Simulation summary

## pristine monoclinic HfO2(001), O atom (bonded to H and C, and to 2 Hf of the surface; donating an H bond to O) of intact adsorbed MeOH, coverage 0.95 × 10¹⁴ cm⁻²
PBEsol ΔSCF on r2SCAN+rVV10 geometries results
remark: its lab check passed, but had no case like this; the surface is metastable, as it has a lower form; at best metastable, as a reacted form is lower
O 1s binding energy (referenced to the vacuum level of the adsorbate-free surface, calibrated to one measured line): 539.41 eV
O 1s binding energy shift relative to the substrate peak: 3.22 eV

## α-cristobalite SiO2(101) slab with single (Q3) silanols at a coverage of 4.9 nm⁻², O atom (in C9H24HfN3O3; bonded to 2 O) of the adsorbed product of the step O-Hf(NEtMe)3* + O3 → O-Hf(NEtMe)2(NMeCHMe-OOOH)* (earlier: Hf(NEtMe)4 binds at O-H and loses NEtMe as HNEtMe), coverage 0.61 × 10¹⁴ cm⁻²
HSE06 ΔSCF on r2SCAN+rVV10 geometries results
remark: its lab check passed, but had no case like this; the product may have lower forms; less sure, as electrons probably drifted into a level that the hole pulls down
O 1s binding energy (referenced to the vacuum level of the adsorbate-free surface, calibrated to one measured line): 540.40 eV
O 1s binding energy shift relative to the substrate peak: 2.45 eV

## Al2O3 (amorphous, 7.2 surface OH per nm²), surface O atom (bonded to H and Al, and to Ga of the adsorbate; level with the adsorbate-free surface's top heavy atom) beside intact adsorbed GaCl3, coverage 0.90 × 10¹⁴ cm⁻²
r2SCAN ΔSCF on r2SCAN+rVV10 geometries results
remark: its lab check passed, but had no case like this; one small patch, and a learned potential made the glass; the surface is metastable, as it has a lower form; a bond of the surface opens
O 1s binding energy (referenced to the vacuum level of the adsorbate-free surface, calibrated to one measured line): 538.08 eV
O 1s binding energy shift relative to the substrate peak: 2.05 eV
initial-state term of ΔEB(O 1s) relative to the substrate line: 1.39 eV
final-state (screening) contribution to the O 1s binding energy shift from the substrate line: 0.66 eV

## (111)-oriented TiN with O on every N site of the next growth layer and H attached to one of every three such O atoms, surface O atom (bonded to 3 Ti, and to Al of the adsorbate; 0.1 Å above the adsorbate-free surface's top heavy atom) beside intact adsorbed AlMe2Cl, coverage 1.08 × 10¹⁴ cm⁻²
RPBE ΔSCF on r2SCAN+rVV10 geometries results
remark: its lab check passed, but had no case like this; an idealized termination
O 1s core-level binding energy (CLBE, Fermi-level reference, aligned to one measured peak): 530.86 eV

## Si(100)-(2×1), with one OH and one H on each dimer, and every OH on the same side of the row, O atom (in C2H4O2; bonded to H and C) of reacted acetic acid (inserted into a surface Si-Si bond), coverage 0.85 per nm²
HSE06 ΔSCF on r2SCAN+rVV10 geometries results
remark: other products may be lower
O 1s binding energy (referenced to the vacuum level of the adsorbate-free surface, calibrated to one measured line): 537.38 eV

## bare Ru(0001) surface, O atom (bonded to C, and to Ru of the surface; one of 3 alike) of intact adsorbed tricarbonyl(2,3-dimethylbutadiene)ruthenium, coverage 0.99 × 10¹⁴ cm⁻²
RPBE ΔSCF on r2SCAN+rVV10 geometries results
remark: its lab check passed, but had no case like this; at best metastable, as a reacted form is lower
O 1s core-level binding energy (CLBE, Fermi-level reference, aligned to one measured peak): 530.90 eV

## bare AlN(10-10) surface, O atom (bonded to H and O, and to Al of the surface) of intact adsorbed H2O2, coverage 1.08 × 10¹⁴ cm⁻²
HSE06 ΔSCF on r2SCAN+rVV10 geometries results
remark: its lab check passed, but had no case like this; at best metastable, as a reacted form is lower; less sure, as electrons probably drifted into a level that the hole pulls down
O 1s binding energy (referenced to the vacuum level of the adsorbate-free surface, calibrated to one measured line): 539.95 eV

## clean amorphous InGaZnO4 surface, surface O atom (bonded to Ga, and to Si of the adsorbate; 0.2 Å below the adsorbate-free surface's top heavy atom) beside reacted SiCl4 (split into Cl3Si (on O and Zn) and Cl (on Ga)), coverage 0.86 × 10¹⁴ cm⁻²
r2SCAN ΔSCF on r2SCAN+rVV10 geometries results
remark: its lab check passed, but had no case like this; one small patch, and a learned potential made the glass; other products may be lower
O 1s binding energy (referenced to the vacuum level of the adsorbate-free surface, calibrated to one measured line): 537.37 eV
O 1s binding energy shift relative to the substrate peak: 1.33 eV
initial-state term of ΔEB(O 1s) relative to the substrate line: 0.37 eV
final-state (screening) contribution to the O 1s binding energy shift from the substrate line: 0.96 eV